Calculated properties

| formula | case | method | remark | energy barrier from the adsorbed reactants to the transition state [eV] | ΔETS vs. isolated reactants [eV] | ΔE‡_rev (adsorbed products → TS) [eV] | overall reaction barrier, taken as the greatest climb from any state to a later one on the energy profile including desorption [eV] |
|---|---|---|---|---|---|---|---|
| (101)-oriented α-cristobalite SiO2 with 4.9 single surface silanol groups per square nanometer | etch step (*O)SiCl3 + Cl2(g) → *OCl + SiCl4(g) (Cl2 breaking the last Si-O back bond; once the site has reacted with 2 HCl), 1.63 nm² cell | HSE06-D3(BJ)//r2SCAN+rVV10 | r2SCAN+rVV10 missed its lab check on barriers; a lower path may exist | 3.03 | 2.74 | 1.57 | 3.03 |